Calculated properties

HgAg2GeSe2Te2 in C2, #5, gallium substitutional on mercury (Ga_Hg), 1 in every 4 substituted by DFT (r2SCAN) → cell length a 13.76 angstrom, b-axis lattice constant 6.131 angstrom, cell parameter along the c axis 6.098 angstrom, average distance from the impurity site to the 4 nearest atoms 2.599 angstrom, lattice volume change on a per-atom basis -0.273 %
Al4GaPSb4 in Cm, #8, neutral aluminum-site vacancy (V_Al) (next to 4 Sb), 30-atom supercell, referenced to the pure elements by DFT (r2SCAN) → ΔEf 3.01 eV
WAlO4 in C2/m, V substituting for Al, 1 in 8 by DFT (PBEsol) → net spin magnetization integrated over the cell 2 μB, max. atomic spin moment ms 1.367 μB
antifluorite dimagnesium germanide in Fm-3m, #225, phosphorus substitutional on magnesium (P_Mg), 1 in every 16 substituted by DFT (LDA) (remark: doubtful) → net spin magnetization integrated over the cell 0.004 μB, max. atomic spin moment ms 0.000 μB
TiZr4Hf3N8 in P3m1, #156, carbon substitutional on nitrogen (C_N) (site 2 of 8), x_C = 4.17% by HISS → density of states within about 0.4 eV of the Fermi energy 0.196 states/eV per atom
Ti4CuZn in P4/mmm, (110) surface, 6.2 Å film by DFT (r2SCAN) → density of states within about 0.2 eV of the Fermi energy 1.500 states/eV per atom
Zn2ScBa in P4/mmm, #123, (110) facet, 5.0 Å thick by DFT (PBEsol) → theoretical VBM–CBM gap 0.00 eV
AlLi2SrSe4 in I222, #23 by SevenNet-0 (machine-learned potential) (remark: doubtful: it relaxed to a cell whose proportions differ from the given one's by over 8%) → atomic volume 24.9 Å³ per atom